First-principles data

compound  symmetry  case  theory  specific surface energy [J/m^2]
TiVO4  Cmmm  (010) surface, 6.6 Å film  PBE  0.2